According to PBEsol ΔSCF on r²SCAN+rVV10 geometries, a surface Ru atom (bonded to 6 Al and 4 Ru, and to N of the adsorbate; 0.2 Å above the adsorbate-free surface's top heavy atom) beside intact adsorbed N2 on clean RuAl(110) surface (coverage 1.00 per nm²) (remark: its lab check passed, but had no case like this) has a binding energy offset of the ruthenium 3d5/2 photoemission peak from the substrate's own peak of 0.41 eV.